Within PBEsol, Ca2IrH5 (calcium iridium hydride) [I4mm, #107] is found to have a reciprocal of the direction-averaged inverse hole effective mass of 1.004 m_0, an isotropic shear modulus μ (Hill approximation) of 38.79 GPa, an E_VRH of 94.15 GPa, an elastic stiffness coefficient c11 of 99.63 GPa and an elastic stiffness coefficient c12 of 36.15 GPa.
Within LDA, NaLiPd3O4 (sodium lithium palladium oxide) [Imm2, #44] is found to have a reciprocal of the direction-averaged inverse hole effective mass of 0.626 m_0.
Within r2SCAN, RbMgAs3O6 [R3, #146] is found to have a reciprocal of the direction-averaged inverse hole effective mass of 1.964 m_0.
Within HSE06, Gd3RbNa2S6 [C2/m] is found to have a reciprocal of the direction-averaged inverse hole effective mass of 0.517 m_0, an isotropic shear modulus μ (Hill approximation) of 26.64 GPa, an E_VRH of 66.56 GPa, a largest single-site spin moment (m_max) of 7.014 μ_B, an isotropic Poisson ratio (VRH) of 0.249 and an isotropic aggregate VP of 4.289 km/s.
Within r2SCAN, BiInF6 [R-3] is found to have a reciprocal of the direction-averaged inverse hole effective mass of 1.538 m_0, an isotropic shear modulus μ (Hill approximation) of 13.36 GPa, an E_VRH of 28.29 GPa, an elastic stiffness coefficient c11 of 22.57 GPa and an elastic stiffness coefficient c12 of -6.90 GPa.
Within r2SCAN, In2PbI6 (indium lead iodide) [R3, #146] (remark: doubtful) is found to have a reciprocal of the direction-averaged inverse hole effective mass of 2.854 m_0.
Within r2SCAN, Sc2SiGeO7 [Cm] (remark: doubtful) is found to have a reciprocal of the direction-averaged inverse hole effective mass of 2.942 m_0.
Within PBEsol+U, LiCo2GaS4 [I-42m] (remark: doubtful) is found to have a reciprocal of the direction-averaged inverse hole effective mass of 1.932 m_0.
ordered In0.5Al0.5GaO3 [Cm, #8] was studied in r2SCAN, where its reciprocal of the direction-averaged inverse hole effective mass equals 2.925 m_0, its highest Gamma-point phonon wavenumber of the calculated cell equals 753.3 cm^-1 and its alloy formation enthalpy from the Cm parent compounds InAl3O6 and InGa3O6 equals 5.225 meV atom⁻¹.
Within rVV10, Mg2CaI6 (magnesium calcium iodide) [C2/m, #12] is found to have a reciprocal of the direction-averaged inverse hole effective mass of 0.638 m_0, an isotropic shear modulus μ (Hill approximation) of 8.99 GPa, an E_VRH of 23.13 GPa and an isotropic Poisson ratio (VRH) of 0.287.
Within LDA, Y2BiSbO8 [Cmmm, #65] is found to have a reciprocal of the direction-averaged inverse hole effective mass of 1.886 m_0.
Within r2SCAN, MgZn3Se4 [P-43m] is found to have a reciprocal of the direction-averaged inverse hole effective mass of 0.340 m_0 and an alloy formation enthalpy from the F-43m parent compounds ZnSe and MgSe of 11.99 meV atom⁻¹.
Cs2CaMnBr6 (cesium calcium manganese bromide) [P-3m1, #164] was studied in PBEsol (remark: doubtful), where its reciprocal of the direction-averaged inverse hole effective mass equals 1.974 m_0.
ZnIn3PTe2Se2 [P1, #1] was studied in r2SCAN+rVV10+SOC, where its reciprocal of the direction-averaged inverse hole effective mass equals 0.213 m_0.
Within HSE06, Na2CdSiS2Se2 [Fmm2, #42] (remark: doubtful) is found to have a reciprocal of the direction-averaged inverse hole effective mass of 0.973 m_0.
Within r2SCAN+rVV10, Ca3SeO6 [R-3] is found to have a reciprocal of the direction-averaged inverse hole effective mass of 2.277 m_0.
Within SG4, TlAl3P4 [P3m1] is found to have a reciprocal of the direction-averaged inverse hole effective mass of 0.292 m_0.
Within TASK, CaZnO2 (calcium zinc oxide) [Cmcm, #63] (remark: doubtful) is found to have a reciprocal of the direction-averaged inverse hole effective mass of 1.492 m_0.
Within r2SCAN, YSc2InN4 (yttrium scandium indium nitride) [P4/mmm, #123] (remark: doubtful) is found to have a reciprocal of the direction-averaged inverse hole effective mass of 0.559 m_0.
Te3SeO8 [C2, #5] was studied in r2SCAN, where its reciprocal of the direction-averaged inverse hole effective mass equals 2.425 m_0 and its highest Gamma-point phonon wavenumber of the calculated cell equals 815.5 cm^-1.
KLiSe (potassium lithium selenide) [Pnma, #62] was studied in optPBE-vdW, where its reciprocal of the direction-averaged inverse hole effective mass equals 0.789 m_0.
LaTlSe2 (lanthanum thallium selenide) [P63/mmc, #194] was studied in PBEsol, where its reciprocal of the direction-averaged inverse hole effective mass equals 0.334 m_0, its isotropic shear modulus μ (Hill approximation) equals 18.87 GPa, its E_VRH equals 48.98 GPa, its elastic stiffness coefficient c11 equals 64.54 GPa and its elastic stiffness coefficient c12 equals 28.61 GPa.
Within r2SCAN, HgMg3Te3Se [Pm] is found to have a reciprocal of the direction-averaged inverse hole effective mass of 0.306 m_0, a highest Gamma-point phonon wavenumber of the calculated cell of 292.1 cm^-1 and an alloy formation enthalpy from the Amm2 parent compounds HgMg3Te4 and HgMg3Se4 of 15.74 meV atom⁻¹.
MgSiPAs [I212121, #24] was studied in PBEsol, where its reciprocal of the direction-averaged inverse hole effective mass equals 0.280 m_0, its isotropic shear modulus μ (Hill approximation) equals 29.36 GPa, its E_VRH equals 77.07 GPa, its isotropic Poisson ratio (VRH) equals 0.313 and its isotropic aggregate VP equals 6.003 km/s.